DFT results

r²SCAN+rVV10 + harmonic transition-state theory on rescaled rev-vdW-DF2 geometries and vibrations run on out-diffusion of boron at the (100) face of molybdenum, 1.3 B/nm², subsurface (≤ 2.15 Å deep) → surface, most stable site of each (remark: not checked against measurements; a host atom moved far off its site; metastable, as a structure with a displaced host atom lies lower; the saddle leads to a state with a displaced host atom) finished: common logarithm of the first-order rate constant (s⁻¹) at 200 °C = 7.2, common logarithm of the first-order rate constant (s⁻¹) at 300 °C = 8.2, common logarithm of the first-order rate constant (s⁻¹) at 400 °C = 9.0